Simulation summary

Calculations on a bismuth atom occupying a germanium lattice site (Bi_{Ge}) in Na2BeGeSe4 [I-4, no. 82] (1 in every 4 substituted) with r2SCAN yield a substitution energy of 1.33 eV. Calculations on an iron atom occupying an antimony lattice site (Fe_{Sb}) (site 2 of 3) in SbTe [P-3m1, no. 164] (1 in every 24 substituted) with HSE06 (remark: doubtful: it includes the strain energy of another functional's geometry) yield a substitution energy of -0.41 eV.